Calculated properties

formula & functional & result \\
\hline
In0.125Ga0.875Sb/In0.1875Al0.8125As0.6875Sb0.3125 on GaSb(001) & HSE06 + SOC & conduction band offset ΔE$_c$ (positive if lower in In$_{0.125}$Ga$_{0.875}$Sb) 0.248 eV; valence band offset ΔE$_v$ (positive if lower in In$_{0.1875}$Al$_{0.8125}$As$_{0.6875}$Sb$_{0.3125}$) 0.615 eV; calculated bandgap of In$_{0.125}$Ga$_{0.875}$Sb 0.453 eV; calculated bandgap of In$_{0.1875}$Al$_{0.8125}$As$_{0.6875}$Sb$_{0.3125}$ 1.32 eV \\
Zn0.3125Cd0.6875Te/MgTe on Zn0.1875Cd0.8125Te(001) & HSE06 + SOC & conduction band offset ΔE$_c$ (positive if lower in Zn$_{0.3125}$Cd$_{0.6875}$Te) 0.882 eV; valence band offset ΔE$_v$ (positive if lower in MgTe) 0.763 eV; calculated bandgap of Zn$_{0.3125}$Cd$_{0.6875}$Te 1.36 eV; calculated bandgap of MgTe 3.01 eV \\